r2SCAN predicts that a Sc-for-Ta substitution (Sc_Ta) in TaW2Mo (P4/mmm, tetragonal) (1 in every 8 substituted) has a density of states within about 0.4 eV of the Fermi level of 0.442 states/eV per atom.

r2SCAN predicts that Pt5PdCo5Ni (Cm, monoclinic) has a magnetic moment of 1.13 μB per atom.

vdW-DF3-opt2 predicts that CsRbK2Na4Se4 (I4mm, tetragonal) has an electron effective mass of 0.24 electron masses.

r²SCAN+D3(BJ)-ATM predicts that CrB-type NbB has a calculated band gap of 0.00 eV. When it is measured, the band gap is 0 eV (B_f, a metal, no gap).